gaseous Al2(C5H10N)2(Me)4 in the saturated vapor over solid Al2(C5H10N)2(Me)4 (C5H10N has SMILES [NH-]C1CCCC1), crystal type: molecular, space group: P41212, formula units per primitive cell: 4 / r2SCAN-D4//rev-vdW-DF2 (remark: the same calculation in rev-vdW-DF2 missed its lab check on differences between like compounds; melting and decomposition are ignored; this method overstates metal-organics' vapor pressures, on average over tenfold) / mole fraction x at the 1 Torr vapor-pressure temperature: 1
gaseous VC12H28O4 in the saturated vapor over solid V2(OiPr)8, P1̄ phase, molecular solid, 1 formula unit in each primitive cell / rev-vdW-DF2 (remark: this method missed its lab check on differences between like compounds; melting and decomposition are ignored; this method overstates metal-organics' vapor pressures, on average over tenfold; this functional's sublimation energies depend on the pseudopotentials) / mole fraction x at the 1 Torr vapor-pressure temperature: 1
gaseous InC12H33OSi3 in the saturated vapor over solid In2(C4H11OSi)2(CH2SiMe3)4 (C4H11OSi has SMILES C[Si](C)(C)C[O-], CH2SiMe3 has SMILES C[Si](C)(C)[CH2-]), molecular crystal, SG P1̄, 2 f.u./primitive cell, hypothetical packing modeled on the Ga analog / PBE0-D4//rev-vdW-DF2 (remark: the same calculation in rev-vdW-DF2 missed its lab check on differences between like compounds; melting and decomposition are ignored; this method overstates metal-organics' vapor pressures, on average over tenfold; a very soft mode may overstate the entropy and pressure) / mole fraction x at the 1 Torr vapor-pressure temperature: 4e-07
gaseous HfC17H35NO5 in the saturated vapor over solid Hf2(C8H14NO2)2(OiPr)6 (C8H14NO2 has SMILES COCCN=C(C)C=C(C)[O-]), molecular crystal, space group P-1, 1 formula unit per primitive cell, hypothetical packing copied from the Zr analogue / rev-vdW-DF2 (remark: this method missed its lab check on differences between like compounds; melting and decomposition are ignored; this method overstates metal-organics' vapor pressures, on average over tenfold; this functional's sublimation energies depend on the pseudopotentials) / mole fraction x at the 1 Torr vapor-pressure temperature: 0.99
gaseous Yb2(C5H5)4(NH2)2 in the saturated vapor over solid Yb2(C5H5)4(NH2)2, molecular crystal, space group I222 / r2SCAN+rVV10//rev-vdW-DF2 (remark: the same calculation in rev-vdW-DF2 missed its lab check on differences between like compounds; melting and decomposition are ignored) / mole fraction x at the 1 Torr vapor-pressure temperature: 1
gaseous Ga2(C5H10N)2(Me)4 in the saturated vapor over solid Ga2(C5H10N)2(Me)4 (C5H10N has SMILES [NH-]C1CCCC1), molecular crystal, space group P21, hypothetical packing copied from the Al analogue / PBE0-D4//rev-vdW-DF2 (remark: the same calculation in rev-vdW-DF2 missed its lab check on differences between like compounds; melting and decomposition are ignored; this method overstates metal-organics' vapor pressures, on average over tenfold) / mole fraction x at the 1 Torr vapor-pressure temperature: 1
gaseous AgC5F6HN2 in the saturated vapor over solid Ag3(C5HF6N2)3 (C5HF6N2 has SMILES FC(F)(F)c1cc(C(F)(F)F)[n-]n1), molecular crystal, P1̄, Z = 2 (primitive cell), ordered model of the disordered structure / r2SCAN-D4//rev-vdW-DF2 (remark: the same calculation in rev-vdW-DF2 missed its lab check on differences between like compounds; melting and decomposition are ignored; this method overstates metal-organics' vapor pressures, on average over tenfold; a very soft mode may overstate the entropy and pressure) / mole fraction x at the 1 Torr vapor-pressure temperature: 4.2e-14
gaseous CuC8H17N2 in the saturated vapor over solid Cu2(iPr-amd)2, molecular solid, space group: C2/c, formula units per primitive cell: 4 / r2SCAN+rVV10//rev-vdW-DF2 (remark: the same calculation in rev-vdW-DF2 missed its lab check on differences between like compounds; melting and decomposition are ignored; a very soft mode may overstate the entropy and pressure) / mole fraction x at the 1 Torr vapor-pressure temperature: 1.2e-17